First-principles data

cubic rubidium calcium chloride (No. 221) by MACE-MPA-0 (machine-learned potential) → arithmetic mean of the Voigt and Reuss shear moduli 12.12 GPa, Young's modulus (Voigt–Reuss–Hill average) 31.07 GPa, elastic modulus C11 51.47 GPa, elastic modulus C12 9.86 GPa, elastic modulus C44 8.31 GPa, ν_VRH 0.282
monoclinic ZnPtZr4 (No. 12) by PET-OMat-S (machine-learned potential) → arithmetic mean of the Voigt and Reuss shear moduli 40.76 GPa, Young's modulus (Voigt–Reuss–Hill average) 109.0 GPa